DFT results

Calculations on Yb$_2$PdWO$_6$ (No. 12) with r²SCAN+U yield a formation energy of -2.52 eV per atom.
Calculations on Ir$_3$Cu$_2$ (No. 166) with DFT (r2SCAN) yield a net magnetic moment of 0.00 μB per atom.
With DFT (r2SCAN), we obtain for Y2Pd4Pt2B (I4/mmm) a nearest neighbours (Pt–B) of 2.09 Å, a nearest neighbours (Pd–B) of 2.17 Å and a nearest neighbours (Y–Pd) of 2.95 Å.
Calculations on Cm$_4$Se$_7$S (No. 1) with DFT (r2SCAN) yield a distance to the next valence band of its spin of 0.01 eV.
With DFT (r2SCAN), we obtain for SrCaHfSnO6 (F-43m) a quadrupole coupling size (O) of 1.97 MHz and a highest NQR line (O) of 0.573 MHz.
Calculations on PtAu$_3$ (No. 166) with DFT (r2SCAN) yield an elastic constant (C11) of 249 GPa, an elastic constant (C12) of 156 GPa, an elastic constant (C13) of 148 GPa, an elastic constant (C33) of 225 GPa, an elastic constant (C44) of 19.7 GPa and an elastic constant (C14) of 7.9 GPa.
With r²SCAN+U+rVV10, we obtain for Cs$_3$Tl$_3$VI$_8$ (No. 166) a nearest neighbours (V–I) of 2.93 Å, a nearest neighbours (Tl–I) of 3.49 Å and a nearest neighbours (Cs–I) of 3.72 Å.
Calculations on C$_{32}$H$_{22}$CuF$_2$N$_6$S$_4$ (No. 12) with r²SCAN+rVV10 yield an electron mass (along b) of 20 m_e and an electron mass (at 3° from c) of 37 m_e.
With DFT (r2SCAN), we obtain for LiScGa2Cl6 (P21/c) an electron density of states mass of 2.7 m_e, an effective density of conduction states at 300 K of 1.1e+20 per cm³, a distance to the next conduction band of 0.05 eV, a hole mass of 1.9 m_e, a hole density of states mass of 3.1 m_e and an effective density of valence states at 300 K of 1.4e+20 per cm³.
Calculations on Ca$_2$PdBi$_2$ (No. 12) with hybrid DFT (HSE06) yield a calculated band gap with spin-orbit coupling of 0.00 eV.
With DFT (r2SCAN), we obtain for CrFe$_4$Co$_{10}$Ge$_5$ (No. 166) an electrons per atom (filled shells, Ge 4s) of 1.4, a band centre from the Fermi level (filled shells, Ge 4s) of -10.41 eV, an electrons per atom (filled shells, Ge 4p) of 3.3 and a band centre from the Fermi level (filled shells, Ge 4p) of -4.98 eV.
With DFT (r2SCAN), we obtain for La4Pt2O (I4/mmm) a states at the Fermi level of 0.69 per eV per atom.
With DFT (r2SCAN), we obtain for FrAm(SO$_4$)$_2$ (No. 2) a field gradient Vzz (Fr) of 13.4 ×10²¹ V/m², a field gradient's asymmetry (Fr) of 0.29, a field gradient Vzz (S) of -2.79 ×10²¹ V/m², a field gradient's asymmetry (S) of 0.04, a quadrupole coupling size (S) of 4.68 MHz and a highest NQR line (S) of 2.34 MHz.
Calculations on Tb4Co3Ga16 (P4/mmm) with DFT (r2SCAN) yield a states at the Fermi level per eV per atom of its element (Tb 5d) of 0.18, a states at the Fermi level per eV per atom of its element (Co 3d) of 0.31, a states at the Fermi level per eV per atom of its element (Ga 4s) of 0.019 and a states at the Fermi level per eV per atom of its element (Ga 4p) of 0.11.
Calculations on Ca$_2$YNbO$_6$ (No. 7) with DFT (r2SCAN) yield a mean electron effective mass of 3.60 electron masses.
With DFT (r2SCAN), we obtain for NdCuIn (P-62m) a nearest neighbours (Cu–In) of 2.77 Å and a nearest neighbours (Nd–Cu) of 3.06 Å.